DFT results

HSE06 gives Zn on Al's site next to Zr on Al's site in alpha-Al2O3 (R-3c) (charge +1, spin 1/2, about C1 symmetry, nucleus: Al with 6 O at 1.82 to 2.00 Å, 1.86 Å from the atom with the most spin) (remark: the isotropic part lacks core polarization) a ²⁷Al Fermi contact coupling A_iso of -26.7 MHz and a ²⁷Al anisotropic hyperfine constant b (A∥ = a + 2b) of 1.13 MHz.

r²SCAN on HSE06 geometries gives the Zr_Al–V_Al complex in wurtzite aluminum nitride (#186) (charge +1, spin 3/2, about Cs symmetry, nucleus: Al with 4 N at 1.87 to 1.88 Å, 1.88 Å from the atom with the most spin, mean of 2 alike) (remark: the ground state is unsure; the isotropic part lacks core polarization) a ²⁷Al Fermi contact coupling A_iso of -9.98 MHz and a ²⁷Al anisotropic hyperfine constant b (A∥ = a + 2b) of 0.28 MHz.

HSE06 gives the Al_Si–C_Si complex in 4H-silicon carbide (4H polytype, charge 0, spin 1/2, on the quasi-cubic site of Si and the quasi-cubic site of Si, about C1 symmetry, nucleus: Al with 4 C at 1.95 to 2.16 Å, part of the defect, 2.16 Å from the atom with the most spin) (remark: the isotropic part lacks core polarization) a ²⁷Al Fermi contact coupling A_iso of -46.8 MHz and a ²⁷Al anisotropic hyperfine constant b (A∥ = a + 2b) of 12.1 MHz.

PBEsol on HSE06 geometries gives Al on Si's site next to Al on Si's site in β-Si3N4 (P63/m) (charge -1, spin 1/2, about Cs symmetry, nucleus: Al with 4 N at 1.81 to 1.87 Å, part of the defect, 1.87 Å from the atom with the most spin, mean of 2 alike) (remark: the isotropic part lacks core polarization) a ²⁷Al Fermi contact coupling A_iso of -18.0 MHz and a ²⁷Al anisotropic hyperfine constant b (A∥ = a + 2b) of 0.46 MHz.